Calculated properties

Formula & Space group & Method & Result \\
\hline
monoclinic Ta$_2$NiSe$_7$ & C2/m, No. 12 & r²SCAN+rVV10 & first-neighbor distance r(Ni–Se) 2.39 Å; first-neighbor distance r(Ta–Se) 2.47 Å; NN Se–Se separation 2.57 Å \\
rhombohedral C$_6$H$_{18}$B$_3$Cl$_6$N$_3$Si$_3$ & R3c, No. 161 & r²SCAN+rVV10 & K$_0$ 10 GPa \\
Pd2SnTe3 & P-3m1 & r²SCAN+rVV10 & lightness (L*) 86; CIE a* 0.00; CIELAB yellow-blue coordinate b* 3; C* (CIELAB color) 3 \\
Ba4GaGe3 & Pmm2 & DFT-r2SCAN & first-neighbor distance r(Ga–Ge) 2.66 Å; NN Ge–Ge separation 2.66 Å; first-neighbor distance r(Ba–Ge) 3.44 Å; first-neighbor distance r(Ba–Ga) 3.47 Å \\
RhPd12Cu3 & P4/mmm & DFT-r2SCAN & bulk resistivity times mean free path along the axis where the product is largest 12.5 ×10⁻¹⁶ Ω m²; degree of transport spin polarisation 33 % \\
tetragonal Ca$_2$FeRuB$_2$ & P$\bar{4}$m2, No. 115 & r²SCAN+rVV10 & Drude plasma energy ħΩ_p 2.57 eV; RMS Fermi velocity 3.83 ×10⁵ m/s; λ × ρ$_0$ 30.6 ×10⁻¹⁶ Ω m²; smallest intraband plasma frequency 0.88 eV; largest principal plasma frequency 3.09 eV; product of resistivity and electron mean free path along the most favourable axis 21.6 ×10⁻¹⁶ Ω m² \\
trigonal Cs$_2$NaRhBr$_6$ & P$\bar{3}$m1, No. 164 & r²SCAN+rVV10 & first-neighbor distance r(Rh–Br) 2.52 Å; first-neighbor distance r(Na–Br) 2.83 Å; first-neighbor distance r(Cs–Br) 3.74 Å \\
tetragonal VCrIr$_2$ & P4/mmm, No. 123 & r²SCAN with spin–orbit coupling & m$_{orb}$(Cr) for M ∥ c 0.037 μB; Cr orbital moment for magnetization along the a axis 0.036 μB \\
ZrRhIrPt & Pmmm & DFT-r2SCAN & mean atoms-in-molecules (AIM) basin volume for Zr 11.3 Å3; mean atoms-in-molecules (AIM) basin volume for Rh 15.4 Å3; mean atoms-in-molecules (AIM) basin volume for Ir 17.8 Å3; mean atoms-in-molecules (AIM) basin volume for Pt 17.8 Å3 \\
tetragonal YHfAu$_4$ & P4/mmm, No. 123 & DFT-r2SCAN & Bader partial charge averaged over Y sites 1.80 e; Bader partial charge averaged over Hf sites 1.90 e; Bader partial charge averaged over Au sites -0.92 e \\
cubic Pd$_{13}$S$_3$ & Fd$\bar{3}$m, No. 227 & DFT-r2SCAN & C$_{abs}$/V of a small sphere in water (400–700 nm) 17 μm²/μm³; C$_{abs}$/V of a small sphere in water (700–1350 nm) 5.2 μm²/μm³ \\
orthorhombic Ta$_2$Nb$_3$W & Cmmm, No. 65 & DFT-r2SCAN & reflectance at a wavelength of 450 nm 52 %; reflectance at a wavelength of 550 nm 52 %; reflectance at a wavelength of 633 nm 52 %; reflectance at a wavelength of 650 nm 52 % \\